First-principles data

1. ordered CuIn₀.₅Al₀.₅Se₂ [I4̄, no. 82]: DFT-r2SCAN shear modulus G 26.8 GPa, elastic modulus (E) 70.8 GPa, transverse contraction ratio 0.32, ρ 5.27 g/cm³, bulk modulus 66.2 GPa, A^U 0.82
2. Rh₃HfSc₂Si₃ [Amm2, no. 38]: DFT-r2SCAN unscreened Drude ħω_p 3.93 eV, lowest unscreened intraband plasma energy over electric-field directions 1.78 eV, position of the lowest plasmon resonance 18.25 eV, solar-weighted absorptance of an optically thick sample 46 %, luminous transmittance of a 10 nm thick film 28 %, width of the hyperbolic region 0.46 eV
3. CuYP [P6̄m2, no. 187]: DFT-r2SCAN (remark: metallic, and in good metals electrons carry most of the heat) electronic thermal conductivity from the Wiedemann–Franz law at 300 K 23 W m⁻¹ K⁻¹, B/G 1.45, compressional wave velocity 6.22 km s⁻¹, transverse wave speed c_T 3.73 km s⁻¹, average sound speed v_avg 4.13 km s⁻¹, Debye temperature θ_D 473 K, κ_min 1.1 W m⁻¹ K⁻¹
4. InRuLa₃ [P2₁/m, no. 11]: DFT-r2SCAN ρλ along the worst axis 35.4 ×10⁻¹⁶ Ω m²
5. TaNbIr2 [P4/mmm], 193Ir Mössbauer spectrum: DFT-r2SCAN chemical isomer shift of Ir relative to iridium metal 1.01 mm/s
6. InBiSbO₆ [P4₂nm, no. 102]: DFT-r2SCAN average Bader volume of Bi 15.1 Å3, average Bader volume of In 11.8 Å3, average Bader volume of Sb 9.3 Å3, average Bader volume of O 13.8 Å3
7. In₂Sr₃Ge [Cmcm, no. 63]: DFT-r2SCAN magnitude of the Ge quadrupole coupling constant 32.0 MHz, frequency of the uppermost Ge NQR line 5.25 MHz
8. Sr3CaBr8 [R-3m]: r²SCAN + SOC SOC-induced valence-band spin splitting 0.00 meV, spin-splitting parameter α of the valence band 0.00 eV Å, energy separation of the spin-split conduction bands 0.00 meV, k-linear conduction-band spin-splitting coefficient 0.00 eV Å